First-principles data

Task: estimate the ωB97M-V//ωB97X-D3(BJ) result for the gas-phase dissociative ionization e⁻ + MnCp(CO)(PH3) → MnCp(CO)⁺ + PH3 + 2 e⁻ (remark: not checked against measurements; a ground state's spin is unsure).
Answer: reaction threshold energy from thermochemistry at 0 K 6.69 eV

Task: estimate the r2SCAN with half a core hole result for an O atom (neighbours Ga at 1.92 Å (which has 5 O), Zn at 2.07 Å (4 O), In at 2.12 Å (4 O), Zn at 2.25 Å (5 O); 3.31 Å from the defect) at an O vacancy (charge 0; the missing O was bonded to 3 In; nearest metals In at 1.9 Å, In at 1.9 Å, In at 2.3 Å, Zn at 3.5 Å and Zn at 3.5 Å) in amorphous In-Ga-Zn-O (In:Ga:Zn = 3:1:2) (remark: such values missed their lab check; a learned potential made the glass).
Answer: ΔE$_{onset}$ (O K-edge XAS, relative to the same atom without the defect) -0.75 eV and O K-edge XANES centroid shift (same atom, with defect minus without) -0.02 eV

Q: What does HISS give for a non-defective In-O bond near the Al$_2$O$_3$-on-In$_{0.5}$Ga$_{0.5}$As(001) interface (cation-terminated) (0.5 Å into the amorphous Al2O3 from interface 1, the upper cation-terminated (001) face of In0.5Ga0.5As against Al2O3, total charge 0, reaction: In-O + H2O → In-OH + H-O) (remark: one path at one site in one model; not checked against measurements)?
A: The initial-state energy, E$_{IS}$, with the lone neutral site and H$_2$O in the gas phase as the energy zero is 0.62 eV and the E$_{TS}$ − E(site⁰) − E(H$_2$O, gas) is 1.09 eV.

Q: What does r2SCAN on r2SCAN+rVV10 geometries give for a C atom (bonded to 3 H and Al, and to W of the surface) of intact adsorbed AlMe2Cl on pristine W(110) (coverage 0.88 per nm²) (remark: at best metastable, as a reacted form is lower)?
A: The atoms-in-molecules (AIM) charge on C in the ground state is -0.80 e, the C Bader charge (core-hole state, incl. hole charge) is -1.42 e and the ΔN$_{Bader}$ of the adsorbate (core-hole state minus ground state, overestimates charge transfer) is 0.75.

Task: estimate the r2SCAN+rVV10 result for a metal-ferroelectric-metal stack of (111)-oriented Pca2_1 Hf$_{0.5}$Zr$_{0.5}$O$_2$ and Ir(111) electrodes at zero bias (6 cation planes thick, ordered alloy, fcc Ir strained to fit the film, abrupt single-domain model, polarization counted from cubic fluorite, with 1/2 O added and 1/2 H added for each outermost cation at its top interface, polarized toward the top interface, at the interface that the polarization points toward) (remark: not checked against measurements; the film reconstructed here).
Answer: interfacial separation (outermost film cations to first electrode plane) 3.21 angstrom, vertical buckling in the electrode's terminating layer at the interface 0.18 angstrom, Q$_{Bader}$/A of the electrode's nearer half 1.70 e/nm², ⟨q$_{Bader}$⟩ of the film's outermost H atoms 0.20 e, ⟨q$_{Bader}$⟩ of the film's outermost O atoms -1.22 e and signed distance from the film's outermost cation plane to its outermost hydrogen atom (outward positive) 1.70 angstrom

Q: What does r2SCAN meta-GGA give for the Li-As pair (Li$_{Ga}$–As$_{N}$) in GaN (charge 0) (remark: such values missed their lab check, which had only other elements; HSE06 may give another structure)?
A: The gallium 2p initial-state core-level shift (CLS) in binding energy with respect to the pristine crystal, for the one atom with the lower value among 2 inequivalent types 3.1 Å from the center of the defect is -0.09 eV, the initial-state Ga 2p core-level binding energy shift relative to the pristine crystal, averaged over 3 atoms at 3.1 Å from the defect center (higher value of 2 inequivalent site types at that distance) is 0.24 eV, the initial-state contribution to the Ga 2p XPS binding-energy shift from the pristine crystal, averaged over 2 atoms 3.3 Å from the defect centre is -0.06 eV, the initial-state Ga 2p BE shift vs. pristine bulk (one atom, 3.4 Å from defect center) is 0.10 eV and the initial-state Ga 2p BE shift vs. pristine bulk (one atom, 3.5 Å from defect center) is 0.05 eV.

Task: estimate the HSE06 on r2SCAN geometries result for a Zn atom (bonded to 4 O; 3.31 Å from the defect) at an O vacancy with one H 2.9 Å away (charge -1; as H on metal; the missing O was bonded to 4 Zn; the metals nearest to the vacant site are Zn at 1.5 Å, Zn at 1.6 Å, Zn at 1.8 Å, Zn at 2.3 Å and Zn at 3.2 Å) in amorphous In-Zn oxide (In:Zn = 1:2) (remark: such values missed their lab check; a learned potential made the glass; it may ionize in a larger cell; metals trap two of the electrons, and in HSE06 such forms are almost never as stable as charge +1).
Answer: QCC C_Q for Zn-67 23.3 MHz

Task: estimate the r2SCAN on r2SCAN+rVV10 geometries result for one Ne atom in glassy Ga$_2$O$_3$ (at one cell's lowest site, centred 2.28 Å from the nearest atom of the undisturbed glass, closest contact Ne to O 2.46 Å) (remark: not checked against measurements; a learned potential made the glass; bonds of the glass change).
Answer: solution energy (relative to the free gas, negative if bound) 0.50 eV

Q: What does r2SCAN meta-GGA give for a freestanding [0001]-oriented nanowire, 0.81 nm in diameter, of Al$_3$Pt$_2$ [P$\bar{3}$m1] (17 atoms per repeat, as Al10Pt7, 300 K, current along the wire, by projection on atomic spheres)?
A: The proportion of the total ballistic conductance G$_{bal}$ on atoms with reduced coordination is 89.0 %.

Q: What does ωB97M-V/SMD//B3LYP-D4 give for Ti–O bond cleavage in Ti(OH)$_3$-OTi(OH)$_3$ (a cluster model of TiO$_2$) by H$_2$SO$_4$ in aqueous solution (3 further explicit waters, etchant at 1 mol/L, its parts already together, a path on which the metal first binds the new group) (remark: this method missed its lab check; includes the metal's uptake of water; the metal may hold too few waters; forms with a further bridge, which can be much lower, were left out)?
A: The G(reactant complex) − G(separated reactants) at 25 °C is -45.6 kJ/mol, the free-energy difference at 25 °C (first intermediate, with the bond intact and a non-water entering group attached to the metal, minus separated reactants) is -63.0 kJ/mol, the Gibbs free energy of the second transition state (H transfer) relative to the separated reactants at 25 °C is -30.4 kJ/mol, the free energy of intermediate 2, with the bond unbroken and a new non-aqua ligand on the metal centre, relative to the isolated reactants at 25 °C is -49.8 kJ/mol, the relative Gibbs energy of TS3 (Ti-O scission, 25 °C, separated reactants = 0) is -25.0 kJ/mol and the relative Gibbs energy of the post-reaction complex (25 °C, separated reactants as zero) is -32.0 kJ/mol.

Q: What does rev-vdW-DF2 give for Ru(PhEt) adsorbed on Ru(10-15) precovered with 13.3 O per nm² (1.35 nm² cell, PhEt: ethylbenzene) (remark: this method missed its lab check on clean surfaces; the search may have missed a lower arrangement of the layer)?
A: The E$_f$ [reference phases: Ru(s), CH$_4$(g), H$_2$(g)] is 6.58 eV.

Task: estimate the TASK result for interstitial H near the interface of Si3N4 on GaN(1-100) (5.8 Å into the GaN from interface 2, bonded to 1 Ga + 1 N at charge +1, bonded to 3 Ga at charge -1) (remark: one site in one model; the same calculation in HSE06 missed its lab check).
Answer: E(+1/-1) − E$_V$, with E$_V$ of GaN 2.36 eV

Q: What does r2SCAN+rVV10 give for a surface Y atom (bonded to 5 O, and to Cl of the adsorbate; 1.5 Å below the adsorbate-free surface's top heavy atom; one of 3 alike) beside reacted SiMe3Cl (split into C3H9Si (on O) and Cl (on Y)) on hydroxylated (111) surface of bixbyite-type Y$_2$O$_3$ with a bridging OH coverage of 3.1 nm⁻² (coverage 0.52 per nm²) (remark: other products may be lower)?
A: The smallest bond length d(Y–O) is 2.25 angstrom, the max. Y-O bond distance is 2.33 angstrom and the r(Y_surf–Cl_ads) is 2.98 angstrom.

Q: What does r2SCAN on HSE06 geometries give for B on Ga's site next to interstitial H in zinc-blende GaAs [F-43m] (charge 0, spin 1/2, about C3v symmetry, nucleus: Ga with 4 As at 2.45 to 2.46 Å, 10.49 Å from the atom with the most spin, mean of 3 alike)?
A: The integrated spin magnetization in the atom's Voronoi volume is 0.002 electrons.

Q: What does harmonic transition-state theory on RPBE//rev-vdW-DF2 give for the dissociation SiH$_2$I$_2$* → SiH$_2$I* + I* on the mixed Ru/Si-terminated RuSi(110) surface (CsCl structure) precovered with 6.2 CO per nm² (0.97 nm² cell) (remark: it may split as it lands; the saddle has no imaginary mode on a rigid slab; the reactant is unbound in this method, so this means little)?
A: The log10 of the rate constant of the forward reaction in s⁻¹ at 200 °C is -1.4, the log10 of the rate constant of the forward reaction in s⁻¹ at 300 °C is 1.0 and the log10 of the rate constant of the forward reaction in s⁻¹ at 400 °C is 2.7.

Q: What does HSE06 hybrid DFT give for the N-N pair (N$_{O}$–N$_{O}$) in polar orthorhombic HfO$_2$ [Pca2$_1$] (charge +3, spin 1/2, on the O site with 3 Hf at a mean 2.10 Å and the O site with 4 Hf at a mean 2.18 Å, about C1 symmetry, nucleus: N with 1 N at 1.17 Å and 2 Hf at 2.21 to 2.24 Å, part of the defect, 1.17 Å from the atom with the most spin) (remark: the electron may be partly the host's own)?
A: The spin-up minus spin-down p occupation in the atom's PAW sphere is 0.192 electrons.

Q: What does TASK on r2SCAN geometries give for BAs (F-43m) with Sn on 6.25% of the B sites (2.3×10²¹ cm⁻³) (periodic array of neutral dopants, at the undoped r2SCAN lattice, no spin-orbit coupling) (remark: not checked against measurements)?
A: The ε$_F$ − ε$_c$ for rigid undoped-host bands at matched electron concentration is 0.464 eV and the Fermi-level density of states N(E$_F$) for the same number of electrons in rigid host bands is 8.9e+21 per eV per cm³.

Task: estimate the r2SCAN meta-GGA result for Ga substituting for Hf near the a-HfO$_2$/a-InGa$_3$Zn$_2$O$_8$ interface (6.1 Å into the amorphous HfO2 from interface 1, at a site bonded to 7 O, Fermi level at the VBM of amorphous InGa3Zn2O8, against α-Ga and hcp Hf) (remark: one site in one model; not checked against measurements).
Answer: E$_{form}$(q = 0) 7.86 eV and E$_{form}$(q = -1) 8.42 eV

Task: estimate the harmonic transition-state theory on optB88-vdW//rev-vdW-DF2 result for the reaction Cu(hfac)(vtms)* + O* → Cu(vtms)* + CF3C(O)2CHC(CF3)O* on Cu(111) (hfac: hexafluoroacetylacetonate, vtms: vinyltrimethylsilane, SiC5H12) (remark: the same calculation in rev-vdW-DF2 missed its lab check on barriers; only an estimate, as no saddle converged).
Answer: log₁₀(k$_1$/s⁻¹), forward step, per site with θ = 1 for each adsorbed reactant, T = 200 °C 3.6, log₁₀(k$_1$/s⁻¹), forward step, per site with θ = 1 for each adsorbed reactant, T = 300 °C 5.1, log₁₀(k$_1$/s⁻¹), forward step, per site with θ = 1 for each adsorbed reactant, T = 400 °C 6.1 and 300 °C reverse rate constant per site at unit coverages, log10(k/s⁻¹) 8.6

Q: What does B3LYP-D4/C-PCM give for the Ga-N hydrolysis step in acidic wet etching of GaN (modeled by the GaF$_2$(H$_2$O)-NHGa(OH)$_2$(H$_2$O) cluster) with aqueous H$_3$O⁺ (3 further explicit waters, etchant at 1 mol/L, hydrolysis) (remark: this method missed its lab check; the metal has fewer neighbors than in many solids, so may react far more easily than its film; the metal may hold too few waters; ωB97M-V's barriers on metals are below measured ones; forms with a further bridge, which can be much lower, were left out)?
A: The ΔG(lower → upper point) at T = 25 °C using the barrier-determining pair from ωB97M-V is 64.2 kJ/mol.

Q: What does LAK on r2SCAN geometries give for an In atom (bonded to 6 O; 3.50 Å from the defect) at an O vacancy (charge +2; the missing O was bonded to 1 In and 2 Ga; nearest metals Ga at 2.1 Å, In at 2.1 Å, Ga at 2.6 Å, Ga at 3.0 Å and In at 3.5 Å) in amorphous In-Ga-Zn-O (In:Ga:Zn = 1:4:1) (remark: such values missed their lab check, which had only other elements; a learned potential made the glass)?
A: The C_Q (e²qQ/h) of ¹¹⁵In is 174 MHz.

Task: estimate the LAK on r2SCAN geometries result for an O atom (bonded to 2 Ga and 2 Zn; 3.21 Å from the defect) at an O vacancy (charge 0; the missing O was bonded to 3 In and 1 Zn; nearest metals In at 1.9 Å, Zn at 1.9 Å, In at 2.1 Å, In at 3.2 Å and Zn at 3.5 Å) in amorphous In-Ga-Zn oxide (In:Ga:Zn = 3:2:1) (remark: such values missed their lab check; a learned potential made the glass; it may ionize in a larger cell).
Answer: ¹⁷O quadrupolar coupling constant C_Q 2.89 MHz

Task: estimate the HSE06+D3(BJ)//r2SCAN+rVV10 result for a single Co adatom on monolayer WS2 under 3% of biaxial tension (remark: the same calculation in r2SCAN+rVV10 missed its lab check on metal adatoms).
Answer: atomic adsorption energy with respect to the isolated atom (negative means binding) -1.330 eV

Q: What does HSE06 hybrid DFT give for an O vacancy near the interface of amorphous La2O3 on amorphous SiO2 (3.3 Å into the amorphous SiO2 from interface 1, at a site bonded to 2 Si) (remark: one site in one model)?
A: The net magnetic moment (spin only) in charge state +1 is 1 Bohr magnetons, the shortest distance between Si atoms on opposite sides of the vacancy, charge state +1 is 3.88 angstrom and the maximum on-site spin moment from Hirshfeld partitioning, on Si, charge state +1 is 0.66 Bohr magnetons.